With a mean-field microkinetic model on rev-vdW-DF2 (worse than guessing on published processes), we obtain for the thermal ALD cycle RhCl3 → purge → Al(CH3)2Cl → purge → H2 → purge for RhAl on the Al/Rh-terminated (110) surface of RhAl (doses: 10 Pa for 2 s then 100 Pa for 10 s then 100 Pa for 10 s, with 5 s purges) (remark: this model missed its lab check; growth from the precursor alone may be false; saturation is unsure, as dense layers rebuild the surface; self-limited growth; growth may be false, as a reactant would probably just condense; the cycles swing, perhaps falsely, and their mean is taken) a net Al growth per cycle (200 °C) of 5.7 atoms/nm² and a net Rh growth per cycle (200 °C) of 5.7 atoms/nm².